Computed values

With r2SCAN+rVV10, we obtain for Rb2CoPd2S4 (space group Fmmm, no. 69) an average Bader charge of Rb of 0.82 e, an average Bader charge of Co of 0.65 e, an average Bader charge of Pd of 0.23 e and an average Bader charge of S of -0.69 e.

Calculations on Sb2F7 (space group P21/m, no. 11) with r2SCAN+rVV10 yield an average Bader charge of Sb of 2.57 e and an average Bader charge of F of -0.74 e.

With DFT-r2SCAN, we obtain for Mg3Au2Al7 (space group R-3m, no. 166) an average Bader charge of Mg of 1.57 e, an average Bader charge of Au of -2.63 e and an average Bader charge of Al of 0.08 e.

With r2SCAN+rVV10, we obtain for Cu(NH3)2Br (space group C2/c, no. 15) an average Bader charge of Cu of 0.54 e, an average Bader charge of N of -1.19 e, an average Bader charge of H of 0.43 e and an average Bader charge of Br of -0.74 e.

With r2SCAN+rVV10, we obtain for C11H14N2O4S (space group P21) an average Bader charge of C of 0.27 e, an average Bader charge of H of 0.14 e, an average Bader charge of O of -1.31 e, an average Bader charge of N of -1.41 e and an average Bader charge of S of 3.16 e.

Calculations on Y8SiBi5 (space group I-4) with r2SCAN+rVV10 yield an average Bader charge of Y of 1.47 e, an average Bader charge of Si of -2.37 e and an average Bader charge of Bi of -1.88 e.

Calculations on LaYPTe (space group R3m, no. 160) with r2SCAN+rVV10 yield an average Bader charge of La of 1.56 e, an average Bader charge of Y of 1.74 e, an average Bader charge of P of -1.98 e and an average Bader charge of Te of -1.32 e.

With DFT-r2SCAN, we obtain for La2CuSi3 (space group Imm2) an average Bader charge of La of 1.46 e, an average Bader charge of Cu of -0.57 e and an average Bader charge of Si of -0.78 e.

Calculations on KAcS2 (space group R-3m) with r2SCAN+rVV10 yield an average Bader charge of K of 0.81 e, an average Bader charge of Ac of 2.06 e and an average Bader charge of S of -1.44 e.

Calculations on Hf2Rh5Al (space group Pbam) with DFT-r2SCAN yield an average Bader charge of Hf of 1.76 e, an average Bader charge of Rh of -1.08 e and an average Bader charge of Al of 1.86 e.

Calculations on HfCoRuGa (space group F-43m, no. 216) with DFT-r2SCAN yield an average Bader charge of Hf of 1.56 e, an average Bader charge of Co of -0.58 e, an average Bader charge of Ru of -1.15 e and an average Bader charge of Ga of 0.17 e.

With DFT-r2SCAN, we obtain for MgPdZn6 (space group C2/m, no. 12) an average Bader charge of Mg of 1.59 e, an average Bader charge of Pd of -0.83 e and an average Bader charge of Zn of -0.13 e.